Computed values

| Compound | Case | Method | Remark | Shortest O–Zr bond [Å] | max. O-Zr bond distance [Å] | Interatomic distance of the O-Zr bond (substrate to adsorbate) [Å] |
|---|---|---|---|---|---|---|
| hydroxylated monoclinic ZrO2(-111) surface (4.5 bridging OH/nm²) | surface O atom (bonded to 3 Zr, and to Zr of the adsorbate; 1.0 Å below the adsorbate-free surface's top heavy atom) beside the adsorbed product of the step O-Zr(C5H5)(NMe2)2* → O-ZrH(C5H5)(NMe2)* + MeN=CH2 (earlier: ZrCp(NMe2)3 binds at O-H and loses NMe2 as HNMe2), at a coverage of 0.75/nm² | r²SCAN+rVV10 | the product may have lower forms | 2.19 | 2.35 | 2.14 |